Computed values

- CdZn3S3Se (Cm): PET-OMat-S (machine-learned potential) bulk modulus B_0 60 GPa
- rhombohedral KVS₂O₈ (#148), neutral vanadium self-interstitial, 36-atom cell, from the pure elements: DFT-r2SCAN defect formation energy 0.7 eV
- orthorhombic MgPt₃O₆ (#65), substitutional Sc on the Mg site, 1 in 4: DFT-r2SCAN lattice parameter along the a axis 7.050 Å, lattice parameter b 9.904 Å, length of lattice vector c 3.245 Å, average bond length at the dopant site (8 nearest neighbors) 2.270 Å, lattice volume change on a per-atom basis 1.127 %
- InAl3P3Sb (Pm): DFT-r2SCAN aggregate shear-wave velocity V_S 3.368 km s⁻¹, Debye temperature derived from elastic moduli 387.8 K
- tetragonal HgTlCl (#129), (100) facet, 4.4 Å film: r2SCAN+SOC computed minimum direct band gap 2.828 eV
- hexagonal Sr₃PtIn₃Sn₂ (#189): DFT-PBEsol mean atomic volume 27 Å3/atom
- rhombohedral MgLaPt₄Al₂ (#166), neutral La antisite on the Mg site, 32-atom cell, from the pure elements: r2SCAN+SOC defect formation energy 2.5 eV
- TaV2SnS8 (P2/m), In substituting for V (site 2 of 2), 1 in 4: PBEsol+DMFT maximum PM-phase persistent d-shell moment 1.910 μ_B, highest instantaneous on-site magnetic moment of the d electrons 2.356 μ_B
- CoPtCu2 (P4mm), Ir substituting for Pt, 1 in 8: MS-B86bl (remark: doubtful: it includes the strain energy of another functional's geometry) substitutional energy 0.7 eV
- triclinic GeSb₃Se₆ (#1), substitutional In on the Sb site (site 2 of 3), 1 in 9: vdW-DF2 (remark: doubtful: the cells may differ in a second way, such as a distortion that only some of them made, so their differences needn't come from the stated change) N(E) within ~0.4 eV of E_F 0.332 states/eV per atom
- monoclinic In₃Al₄As₅Sb₂ (#8): DFT-HSE06 computed widest DOS gap near the Fermi level E_F 0.947 eV, computed energy of the lowest unoccupied state relative to the highest occupied state 0.947 eV
- tetragonal CsLiCdTe₂ (#119): DFT-r2SCAN electron effective mass 0.21 m_0
- WGe2 (I4/mmm): MS1 N(E) within ~0.4 eV of E_F 0.260 states/eV per atom
- tetragonal Au₂Ag₂SnBi (#107), (100) facet, 8.3 Å film: DFT-HSE06 N(E) within ~0.2 eV of E_F 0.345 states/eV per atom
- orthorhombic Fe₄PtPd₃ (#51), neutral vacancy on the Pd sublattice (site 2 of 3), 32-atom cell, from the pure elements: DFT-PBEsol defect formation energy 2.2 eV
- monoclinic Cs₂LaBiSe₄ (#10): DFT-HSE06 mean atomic volume 35 Å3/atom